When Cu2YbCaSb2 (#164) is calculated with r2SCAN meta-GGA, the volume is 22.9 Å³ per atom.
When Rb2SF6 (Fm-3m) is calculated with r2SCAN meta-GGA, the volume is 17.2 Å³ per atom.
We ran r2SCAN+U on Mn2Ca3O8 (#166) and found that its volume is 12.4 Å³ per atom.
When Zn4Cu7Mn (#2) is calculated with r2SCAN meta-GGA, the volume is 12.4 Å³ per atom.
We ran r2SCAN meta-GGA on AuCoZr2 (#123) and found that its volume is 18.3 Å³ per atom.
We ran r2SCAN+rVV10 on AmCuRb2Cl6 (#12) and found that its volume is 27.5 Å³ per atom.
We ran r2SCAN+rVV10 on Ta4NiS8 (#164) and found that its volume is 17.9 Å³ per atom.
We ran r2SCAN meta-GGA on RhHo2Ge2 (#12) and found that its volume is 20.2 Å³ per atom.
When Rb3Na2PbF9 (P-3m1) is calculated with r2SCAN meta-GGA, the volume is 17.2 Å³ per atom.
When Ga3IrSr (#107) is calculated with r2SCAN meta-GGA, the volume is 20.3 Å³ per atom.
When AlGa4Zn4 (#139) is calculated with r2SCAN meta-GGA, the volume is 15.9 Å³ per atom.
We ran r2SCAN meta-GGA on NiPd2 (C2/m) and found that its volume is 13.8 Å³ per atom.